Calculated properties

When Al₂Ni (Cmmm) is calculated with HSE06, the calculated band gap is 0.0 eV.

We ran LDA+U on Cu₂SiO₄ (I4̄2d) (+0.8% (001) biaxial strain) (remark: doubtful: the gap is so narrow that the bands may be crossed or inverted) and found that its calculated band gap is 0.1 eV.

We ran vdW-DF-cx on Be₂Na₂PAs (P6̄m2) and found that its calculated band gap is 1.3 eV.

When BiOsBa₂O₆ (R3̄) (pressurized to 3 GPa) is calculated with HSE06 (remark: not the ground state), the calculated band gap is 2.2 eV.

We ran LC-ωPBE on IrRbS₂ (R3̄m) and found that its calculated band gap is 7.7 eV.

When GaAu₂AlBa (I4̄m2) (in the BaMgAu₂Ga lattice) is calculated with HSE06, the calculated band gap is 0.0 eV.

We ran LDA on Zn₂Sn₂S₂TeSe (Pm) and found that its calculated band gap is 0.5 eV.

When GeSn2Se6 (C2/m) is calculated with HISS, the calculated band gap is 1.1 eV.